Compound	Symmetry	Case	Functional	γ_surf [J/m²]
CuGaTeS (110) surface	I2_12_12_1	-	r2SCAN+rVV10	0.5
boron arsenide (11-20) surface	P6_3mc	-	r2SCAN+rVV10	1.7
Sr4La5In5Ta2O24 (010) surface	P1	-	r2SCAN meta-GGA	1.1
ZnS2	Pa-3	(511) surface	r2SCAN meta-GGA	0.4
Pd2RhTe2Se (110) surface	Pnma	-	DFT (PBEsol)	0.6
NbTcO4 (101) surface	Pbcn	-	r2SCAN meta-GGA	1.4
SrZn11 (211) surface	I4_1/amd	-	r2SCAN meta-GGA	1.1
Mg4Zn2As2Te3 (11-21) surface	P6_3/mmc	-	r2SCAN+rVV10	0.7
RbZr2Ir3Pt2Al2As2 (0001) surface	P-3m1	-	r2SCAN meta-GGA	0.5
Ca4PrTb3Al4Te16	P-1	(101) surface	r2SCAN+rVV10	0.5
CaGdSc4O8 (110) surface	Pmn2_1	-	r2SCAN meta-GGA	1.4
Sc3Ni7B2 (131) surface	Cmmm	spin polarisation off	r2SCAN meta-GGA	2.0
LuCuZn2O4	R-3m	(11-20) surface	r2SCAN meta-GGA	1.1
CuZn2AlSe4 (001) surface	I-42m	-	r2SCAN meta-GGA	0.6
Hf2GaAl (10-1) surface	P2_1/c	-	r2SCAN meta-GGA	1.7
Zr2CN (10-12) surface	P6_3/mmc	-	r2SCAN meta-GGA	2.1